Calculated properties

monoclinic HfO2, substitutional Ir on the Hf site, total magnetization (μB): 0 for q = -5, 1 for q = -6, metastable minimum for q = -5
functional: HISS
remark: the same atoms are lower as another defect; an unsure charge correction; such barriers missed their lab check, and real ones can be far lower
classical thermal barrier for electron capture from the 1D configuration-coordinate model, starting charge state -5: 0.32 eV